{"formula": "adsorbate-free rutile-type TiO2(110)", "case": "reaction Ti(CH3COO)* + CH3COOH(g) → Ti(CH3COO)2* + H* (on O) at a top Ti atom (originally bonded to 5 O), surface unit cell of 1.15 nm²", "xc": "ωB97M-V//r²SCAN+rVV10", "remark": "not checked against measurements; a state may be metastable; sensitive to the slab's thickness", "energy of reaction for ligand uptake [eV]": -0.86}
{"formula": "HfF4(100)", "case": "reaction Hf(NH3)* + NH3(g) → Hf(NH3)2* at a top Hf atom (originally bonded to 6 F), 1.52 nm² cell", "xc": "ωB97M-V//r²SCAN+rVV10", "remark": "not checked against measurements", "energy of reaction for ligand uptake [eV]": -1.17}
{"formula": "(111) surface of iridium with one adatom", "case": "reaction IrCl2* + CO(g) → IrCl2(CO)* at the added Ir atom (originally bonded to 3 Ir), surface unit cell of 1.59 nm²", "xc": "r²SCAN+rVV10", "remark": "not checked against measurements; a state may be metastable", "energy of reaction for ligand uptake [eV]": -2.33}
{"formula": "CdF2(111)", "case": "reaction Cd* + F* + Hhfac(g) → Cd(hfac)* + HF(g) at a top Cd atom (originally bonded to 7 F), surface unit cell of 1.50 nm²", "xc": "r²SCAN+rVV10", "remark": "not checked against measurements", "energy of reaction for ligand uptake [eV]": -0.10}
{"formula": "fluorinated wurtzite ZnO(10-10), with 11.9 F per nm²", "case": "reaction Zn(acac)* + F* + Hacac(g) → Zn(acac)2* + HF(g) at a top Zn atom (originally bonded to 4 F and 1 O), 1.34 nm² cell", "xc": "HSE06-D3(BJ)//r²SCAN+rVV10", "remark": "not checked against measurements; crowded by its periodic images; the surface is metastable, as it has a lower form", "energy of reaction for ligand uptake [eV]": -0.52}
{"formula": "amorphous Al2O3 surface with an F coverage of 7.2 nm⁻²", "case": "reaction AlH* + F* + H2(g) → AlH2* + HF(g) at a top Al atom (originally bonded to 2 O and 2 F), surface unit cell of 1.11 nm²", "xc": "ωB97M-V//r²SCAN+rVV10", "remark": "not checked against measurements; a state may be metastable; one patch of a glass that a learned potential made; the surface is metastable, as it has a lower form", "energy of reaction for ligand uptake [eV]": 2.13}
{"formula": "5-fold site on the GaF3(01-12) surface", "case": "reaction Ga(py)* + pyridine(g) → Ga(py)2* (py = pyridine) at a top Ga atom (originally bonded to 5 F), surface unit cell of 2.01 nm²", "xc": "HSE06-D3(BJ)//r²SCAN+rVV10", "remark": "not checked against measurements; a state may be metastable", "energy of reaction for ligand uptake [eV]": 0.22}
{"formula": "clean In2O3(111) slab with the bixbyite structure", "case": "reaction In(Me2amd)* + H(Me2amd)(g) → In(Me2amd)2* + H* (on O) (Me2amd = N,N'-dimethylacetamidinate) at a top In atom (originally bonded to 5 O), surface unit cell of 1.78 nm²", "xc": "HSE06-D3(BJ)//r²SCAN+rVV10", "remark": "not checked against measurements; a state may be metastable", "energy of reaction for ligand uptake [eV]": -0.17}
{"formula": "β-ZrF4(100) slab", "case": "reaction Zr* + F* + SiBr4(g) → ZrBr* + SiFBr3(g) at a top Zr atom (originally bonded to 6 F), surface unit cell of 1.54 nm²", "xc": "HSE06-D3(BJ)//r²SCAN+rVV10", "remark": "not checked against measurements", "energy of reaction for ligand uptake [eV]": -0.27}
{"formula": "chlorinated monoclinic HfO2(-111), with 9.2 Cl per nm²", "case": "reaction Hf(Me2amd)* + Cl* + H(Me2amd)(g) → Hf(Me2amd)2* + HCl(g) (Me2amd = N,N'-dimethylacetamidinate) at a top Hf atom (originally bonded to 4 O and 3 Cl), 1.31 nm² cell", "xc": "RPBE//r²SCAN+rVV10", "remark": "not checked against measurements; includes the strain of a crowded layer; may include a rearrangement of the surface", "energy of reaction for ligand uptake [eV]": 1.17}
{"formula": "NiCl2(10-14)", "case": "reaction Ni* + Cl* + Hdmae(g) → Ni(dmae)* + HCl(g) (dmae = 2-dimethylaminoethoxide) at a top Ni atom (originally bonded to 5 Cl), surface unit cell of 1.44 nm²", "xc": "r²SCAN+rVV10", "remark": "not checked against measurements", "energy of reaction for ligand uptake [eV]": -0.74}
{"formula": "rutile-structured SnO2(110) after surface fluorination to 9.3 F/nm²", "case": "reaction SnH* + F* + SiH4(g) → SnH2* + SiH3F(g) at a top Sn atom (originally bonded to 5 O and 1 F), surface unit cell of 1.29 nm²", "xc": "ωB97M-V//r²SCAN+rVV10", "remark": "not checked against measurements; a state may be metastable; sensitive to the slab's thickness", "energy of reaction for ligand uptake [eV]": 1.47}
{"formula": "amorphous form of AlOF", "case": "reaction Al* + TMEDA(g) → Al(TMEDA)* (TMEDA = tetramethylethylenediamine) at a top Al atom (originally bonded to 4 F and 2 O), 1.39 nm² cell of a rebuilt version of the surface", "xc": "HSE06-D3(BJ)//r²SCAN+rVV10", "remark": "not checked against measurements; a state may be metastable; one site of one small amorphous model", "energy of reaction for ligand uptake [eV]": -1.48}
{"formula": "LaF3(0001)", "case": "reaction La(OCH3)2* + F* + CH3OH(g) → La(OCH3)3* + HF(g) at a top La atom (originally bonded to 9 F), surface unit cell of 1.33 nm²", "xc": "RPBE//r²SCAN+rVV10", "remark": "not checked against measurements", "energy of reaction for ligand uptake [eV]": 1.03}
{"formula": "clean Sc2O3(111) slab with the bixbyite structure", "case": "reaction Sc(acac)* + Hacac(g) → Sc(acac)2* + H* (on O) at a top Sc atom (originally bonded to 5 O), surface unit cell of 1.67 nm²", "xc": "RPBE//r²SCAN+rVV10", "remark": "not checked against measurements; a state may be metastable", "energy of reaction for ligand uptake [eV]": -0.11}
{"formula": "InF3(01-12)", "case": "reaction In(CO)* + CO(g) → In(CO)2* at a top In atom (originally bonded to 6 F), surface unit cell of 1.17 nm²", "xc": "RPBE//r²SCAN+rVV10", "remark": "not checked against measurements; a state may be metastable", "energy of reaction for ligand uptake [eV]": 1.92}
{"formula": "LaCl3(10-10)", "case": "reaction La* + THF(g) → La(THF)* at a top La atom (originally bonded to 8 Cl), surface unit cell of 1.96 nm²", "xc": "ωB97M-V//r²SCAN+rVV10", "remark": "not checked against measurements", "energy of reaction for ligand uptake [eV]": -1.36}
{"formula": "β-Ga2O3 (010), clean surface", "case": "reaction Ga* + Hhfac(g) → Ga(hfac)* + H* (on O) at a top Ga atom (originally bonded to 3 O), surface unit cell of 1.37 nm²", "xc": "RPBE//r²SCAN+rVV10", "remark": "not checked against measurements; the surface is metastable, as it has a lower form", "energy of reaction for ligand uptake [eV]": -1.09}
{"formula": "pristine monoclinic ZrO2(-111)", "case": "reaction Zr* + Hdmae(g) → Zr(dmae)* + H* (on O) (dmae = 2-dimethylaminoethoxide) at a top Zr atom (originally bonded to 6 O), surface unit cell of 1.33 nm²", "xc": "rev-vdW-DF2//r²SCAN+rVV10", "remark": "not checked against measurements", "energy of reaction for ligand uptake [eV]": -2.34}
{"formula": "(0001) surface of cobalt with one adatom", "case": "reaction CoCl2* + CO(g) → CoCl2(CO)* at the added Co atom (originally bonded to 3 Co), surface unit cell of 1.31 nm²", "xc": "r²SCAN+rVV10", "remark": "not checked against measurements; a state may be metastable", "energy of reaction for ligand uptake [eV]": -1.70}
{"formula": "CuCl2(001)", "case": "reaction Cu* + NMe3(g) → Cu(NMe3)* at a top Cu atom (originally bonded to 4 Cl), 1.67 nm² cell", "xc": "RPBE//r²SCAN+rVV10", "remark": "not checked against measurements; a lower magnetic state may exist; a state may be metastable; its electronic state is in doubt", "energy of reaction for ligand uptake [eV]": 0.35}
{"formula": "5-fold site on the ScF3(100) surface", "case": "reaction Sc(OCH3)* + F* + CH3OH(g) → Sc(OCH3)2* + HF(g) at a top Sc atom (originally bonded to 5 F), surface unit cell of 1.62 nm²", "xc": "rev-vdW-DF2//r²SCAN+rVV10", "remark": "not checked against measurements", "energy of reaction for ligand uptake [eV]": 0.54}
{"formula": "ZnF2(110)", "case": "reaction ZnI* + F* + HI(g) → ZnI2* + HF(g) at a top Zn atom (originally bonded to 5 F), surface unit cell of 1.65 nm²", "xc": "HSE06-D3(BJ)//r²SCAN+rVV10", "remark": "not checked against measurements; a state may be metastable", "energy of reaction for ligand uptake [eV]": -0.33}
{"formula": "MgF2(110)", "case": "reaction Mg(hfac)* + F* + Hhfac(g) → Mg(hfac)2* + HF(g) at a top Mg atom (originally bonded to 5 F), surface unit cell of 1.58 nm²", "xc": "HSE06-D3(BJ)//r²SCAN+rVV10", "remark": "not checked against measurements; a state may be metastable", "energy of reaction for ligand uptake [eV]": 0.62}